1. cubic titanium disulfide (Fd-3m), biaxially strained by -1.5% in the (110) plane: OFR2 energy relative to the unstrained structure 3.582 meV/atom, average of the two in-plane principal stresses (tension taken as positive) -1.805 GPa
2. Ga2AlPAs2 (I-4m2), +0.8% biaxial strain in the (001) plane: r2SCAN meta-GGA energy relative to the unstrained structure 1.050 meV/atom, average of the two in-plane principal stresses (tension taken as positive) 1.016 GPa
3. Al3 In1 Sb4 (Pmm2), uniaxially strained by -1.6% along [100]: DFT-LDA energy relative to the unstrained structure 1.844 meV/atom, uniaxial tensile stress (negative in compression) -1.231 GPa
4. Cd1 Mg1 S4 Zn2 (Cm), biaxially strained by +1.6% in the (001) plane: DFT (PBEsol) energy relative to the unstrained structure 2.850 meV/atom, average of the two in-plane principal stresses (tension taken as positive) 1.328 GPa
5. I1 La1 Pt1 (P-3m1), under biaxial strain of +2.25% in the (0001) plane, other dimensions fixed: rev-vdW-DF2 energy relative to the unstrained structure 8.790 meV/atom, average of the two in-plane principal stresses (tension taken as positive) 1.866 GPa
6. Mg1 S3 Zn2 (P3m1), biaxially strained by +0.5% in the (0001) plane: r2SCAN meta-GGA energy relative to the unstrained structure 0.419 meV/atom, average of the two in-plane principal stresses (tension taken as positive) 0.716 GPa
7. bismuth selenide (Bi2Se3) (P21/m), biaxially strained by -1.5% in the (100) plane: BLYP energy relative to the unstrained structure 2.248 meV/atom, average of the two in-plane principal stresses (tension taken as positive) -0.664 GPa
8. Mo3 Se8 W1 (P-6m2), uniaxially strained by +0.75% along [11-20]: r²SCAN+D3(BJ) energy relative to the unstrained structure 0.627 meV/atom, uniaxial tensile stress (negative in compression) 1.298 GPa
9. Ba2 Hf1 S2 Se2 (I4/mmm), under biaxial strain of +2.4% in the (001) plane, other dimensions fixed: r2SCAN meta-GGA energy relative to the unstrained structure 14.87 meV/atom, average of the two in-plane principal stresses (tension taken as positive) 3.214 GPa
10. C3 Lu2 N6 (R32), biaxially strained by +2.25% in the (10-10) plane: AM05 energy relative to the unstrained structure 7.793 meV/atom, average of the two in-plane principal stresses (tension taken as positive) 3.822 GPa
11. Cl2 Cu1 K1 (I-42d), biaxially strained by +0.75% in the (001) plane: r2SCAN meta-GGA energy relative to the unstrained structure 0.463 meV/atom, average of the two in-plane principal stresses (tension taken as positive) 0.412 GPa
12. Mg1 S4 Se1 Zn4 (R3m), under biaxial strain of +3% in the (0001) plane, other dimensions fixed: r2SCAN meta-GGA energy relative to the unstrained structure 18.50 meV/atom, average of the two in-plane principal stresses (tension taken as positive) 4.448 GPa
13. Al1 N1 Y3 (Pm-3m), biaxially strained by -1.6% in the (111) plane: PET-OMAD-S (machine-learned potential) energy relative to the unstrained structure 7.133 meV/atom, average of the two in-plane principal stresses (tension taken as positive) -3.428 GPa
14. rock-salt CaO (Fm-3m), +0.8% biaxial strain in the (111) plane: SevenNet-l3i5 (machine-learned potential) energy relative to the unstrained structure 1.218 meV/atom, average of the two in-plane principal stresses (tension taken as positive) 1.704 GPa
15. HZO (HfZrO4) (P-4m2), [001], [110] shear strain component = +1.5%: vdW-DF-cx energy relative to the unstrained structure 0.326 meV/atom, shear stress σs 0.576 GPa
16. B4PAs2Sb (Pmm2), +0.5% biaxial strain in the (100) plane: SCAN+rVV10 energy relative to the unstrained structure 0.756 meV/atom, average of the two in-plane principal stresses (tension taken as positive) 1.778 GPa
17. Ag4 Sb1 Sn1 (P4/mmm), biaxially strained by +1% in the (110) plane: PET-MAD-S 1.6 (machine-learned potential) energy relative to the unstrained structure 1.122 meV/atom, average of the two in-plane principal stresses (tension taken as positive) 0.891 GPa
18. SnGe (P-6m2), -0.75% uniaxial strain along [0001]: GFN1-xTB (tight binding) energy relative to the unstrained structure 0.435 meV/atom, uniaxial tensile stress (negative in compression) -0.661 GPa
19. As2 S1 Sc3 (Immm), biaxially strained by -3% in the (100) plane: r2SCAN meta-GGA energy relative to the unstrained structure 23.72 meV/atom, average of the two in-plane principal stresses (tension taken as positive) -6.780 GPa
20. K2 Li2 Se1 Te1 (P4mm), uniaxial [110] strain of +2.4%, laterally clamped: PET-OMat-S (machine-learned potential) energy relative to the unstrained structure 2.060 meV/atom, uniaxial tensile stress (negative in compression) 0.964 GPa
21. Cd3ZnS3Te (Pm), +0.5% biaxial strain in the (010) plane: MACE-MPA-0+D3(BJ) (machine-learned potential) energy relative to the unstrained structure 0.289 meV/atom, average of the two in-plane principal stresses (tension taken as positive) 0.353 GPa
22. NaCl-type magnesium selenide, uniaxially strained by -3% along [111]: OFR2 energy relative to the unstrained structure 6.557 meV/atom, uniaxial tensile stress (negative in compression) -3.447 GPa
23. K2NaInI4 (P2/m), +1.5% uniaxial strain along [010], other dimensions held: PET-OMAD-S (machine-learned potential) energy relative to the unstrained structure 0.645 meV/atom, uniaxial tensile stress (negative in compression) 0.334 GPa
24. Cs2NaIrCl6 (Fm-3m), +1.6% uniaxial strain along [110]: PET-OMAD-S (machine-learned potential) energy relative to the unstrained structure 0.649 meV/atom, uniaxial tensile stress (negative in compression) 0.475 GPa
25. Ag2 B1 Ga1 O4 (I-4), under biaxial strain of +1.5% in the (001) plane, other dimensions fixed: r2SCAN meta-GGA energy relative to the unstrained structure 5.194 meV/atom, average of the two in-plane principal stresses (tension taken as positive) 4.756 GPa
26. As1 Fr1 Na2 S4 (I-42m), under biaxial strain of +2.25% in the (100) plane, other dimensions fixed: DFT (PBEsol) energy relative to the unstrained structure 4.201 meV/atom, average of the two in-plane principal stresses (tension taken as positive) 1.006 GPa
27. coesite (silica), biaxially strained by +2.4% in the (100) plane: non-SCC DFTB (tight binding) energy relative to the unstrained structure 8.318 meV/atom, average of the two in-plane principal stresses (tension taken as positive) 5.409 GPa
28. Ge3 Si5 (P-4m2), under biaxial strain of +3.6% in the (110) plane, other dimensions fixed: GFN1-xTB (tight binding) energy relative to the unstrained structure 28.46 meV/atom, average of the two in-plane principal stresses (tension taken as positive) 4.917 GPa
29. Cu1 Mo1 Nb1 Ti1 (F-43m), biaxially strained by -0.5% in the (001) plane: PET-MAD-S 1.6 (machine-learned potential) energy relative to the unstrained structure 0.217 meV/atom, average of the two in-plane principal stresses (tension taken as positive) -0.553 GPa
30. O8 Sc4 Ti1 (C2/m), biaxially strained by +1.5% in the (010) plane: DFT (PBEsol) energy relative to the unstrained structure 4.293 meV/atom, average of the two in-plane principal stresses (tension taken as positive) 3.751 GPa
31. Cd5 Mg2 S1 Te6 (R3m), under biaxial strain of +2.4% in the (0001) plane, other dimensions fixed: DFT (PBEsol) energy relative to the unstrained structure 10.47 meV/atom, average of the two in-plane principal stresses (tension taken as positive) 2.049 GPa
32. In1 Pd7 (I4/mmm), uniaxially strained by +1% along [100]: GFN1-xTB (tight binding) energy relative to the unstrained structure 0.393 meV/atom, uniaxial tensile stress (negative in compression) 0.450 GPa